DFT results

Q: What does r2SCAN give for LuCa2TlO5 (Cmc2_1)?
A: The D_calc is 7.20 g/cm3, the energy relative to competing phases is 31 meV atom⁻¹ and the E_coh is 5.45 eV atom⁻¹.

Q: What does PBE give for Tl2Cu2SnS4 (Ibam)?
A: The D_calc is 6.07 g/cm3, the energy relative to competing phases is 40 meV atom⁻¹ and the E_coh is 3.26 eV atom⁻¹.